{"formula": "Au2AsPO8", "sg": "P-4, tetragonal", "xc": "rSCAN", "energy of formation [eV per atom]": -1.10}
{"formula": "CsHIF7(010) surface", "sg": "P-1, triclinic", "case": "15.5 Å thin film", "xc": "HSE06", "electron affinity [eV]": 2.62}
{"formula": "FeZn(110) surface", "sg": "P4/mmm, tetragonal", "case": "5.4 Å thin film", "xc": "HSE06", "remark": "doubtful: the cells may be in different spin or electronic states, so their differences needn't come from the stated change", "net moment [μB per atom]": 1.47}
{"formula": "LiScI4", "sg": "C2/m, monoclinic", "case": "free-standing 2D crystal, 4 layers thick", "xc": "rVV10", "electron affinity [eV]": 4.73}